Computed values

When AlSiTe<sub>3</sub> (space group P-31m) is calculated with DFT-HSE06, the theoretical smallest direct gap is 1.98 eV, the crystal density is 4.61 g/cc and the energy relative to competing phases is 4 meV atom⁻¹.